DFT results

Within hybrid DFT (HSE06), Hf4InPtN2 [P-6m2, #187] is found to have a DOS within ~0.2 eV of EF of 0.360 states/eV per atom.
Ba2GaSn [Amm2, #38] was studied in hybrid DFT (HSE06), where its DOS within ~0.2 eV of EF equals 0.583 states/eV per atom and its mean Fermi speed equals 2.553 10⁵ m/s.
Sr2MoWO6 [P-1] was studied in DFT (r2SCAN), where its DOS within ~0.2 eV of EF equals 0.400 states/eV per atom.
2H-metallic silver (sheared by +4.5% between the [0001] and [11-20] axes) was studied in mBEEF, where its DOS within ~0.2 eV of EF equals 0.271 states/eV per atom, its mean Fermi speed equals 13.96 10⁵ m/s, its E_strained − E_unstrained equals 2.228 meV/atom and its τ equals 1.027 GPa.
Ag8Al [I4/mmm] (+3% biaxial strain in the (110) plane) was studied in HISS, where its DOS within ~0.2 eV of EF equals 0.230 states/eV per atom, its E_strained − E_unstrained equals 6.563 meV/atom and its ⟨σ∥⟩ (tension positive) equals 1.298 GPa.
TiPd [P4/nmm, #129] was studied in hybrid DFT (HSE06) (remark: doubtful: the average over energy may be far from the value at the Fermi level itself, and can even change the other way), where its DOS within ~0.2 eV of EF equals 0.595 states/eV per atom.
Within WC, Ti2N [R-3m] (on the lattice of Mo2N) is found to have a DOS within ~0.2 eV of EF of 0.954 states/eV per atom and a mean Fermi speed of 2.569 10⁵ m/s.
Ti2Cr [Cmcm, #63] (under 2 GPa pressure) was studied in hybrid DFT (HSE06), where its DOS within ~0.2 eV of EF equals 0.862 states/eV per atom.